Computed values

According to r2SCAN, the (100) surface of RhIrSb in Pnma has a workfunction of 4.5 eV. At the r2SCAN0 level, Mg8UO4(SO4)7 in Cmm2 shows a ΔEf of -2.2 eV atom⁻¹.